At the r²SCAN with HSE06 band edges level, Bi on Ca's site in CaF2 in Fm-3m (remark: spin-orbit coupling matters here, and is left out; the host's gap may be too narrow) shows a transition level above valence band (+1/-1) of 7.11 eV, a transition level below conduction band (+1/-1) of 2.34 eV, a transition level above valence band (-1/-2) of 7.64 eV and a transition level below conduction band (-1/-2) of 1.81 eV.
At the DD-RSH-CAM level, the Cu_Al defect in luzonite AlGa3As4 in P-43m (ordered alloy) (remark: less sure for a partly filled d or f shell; this method missed its lab check) shows a transition level above valence band (0/-1) of 0.01 eV, a transition level below conduction band (0/-1) of 1.88 eV, a transition level above valence band (-1/-2) of 1.12 eV and a transition level below conduction band (-1/-2) of 0.77 eV.